Calculated properties

Within r2SCAN+rVV10, C7H10AgN3O3 (P-1) is found to have an EFG tensor eigenvalue Vzz for Ag of -20.4 ×10²¹ V/m² and an Ag-site field-gradient asymmetry parameter of 0.12. Nb₆VNi (I4/mmm) was studied in r²SCAN, where its EFG tensor eigenvalue Vzz for V equals -5.84 ×10²¹ V/m², its V-site field-gradient asymmetry parameter equals 0.03, its V quadrupolar coupling constant CQ (absolute value) equals 7.35 MHz, its V NQR frequency ν_NQR (highest line) equals 1.57 MHz, its EFG tensor eigenvalue Vzz for Ni equals -1.58 ×10²¹ V/m² and its Ni-site field-gradient asymmetry parameter equals 0.03.